First-principles data

| crystal | case | functional | remark | smallest-magnitude principal component of A(⁸⁹Y) [MHz] | intermediate-magnitude principal component of A(⁸⁹Y) [MHz] | largest-magnitude principal component of A(⁸⁹Y) [MHz] |
|---|---|---|---|---|---|---|
| baddeleyite-type HfO2 | (Y_Hf + Ta_Hf) complex, charge -1, spin 1/2, about C1 symmetry, nucleus: Y with 7 O at 2.17 to 2.36 Å, part of the defect, 3.31 Å from the atom with the most spin | HSE06 hybrid DFT | hardly checked against measurements for such a metal; the isotropic part lacks core polarization | -1.04 | -1.16 | -1.54 |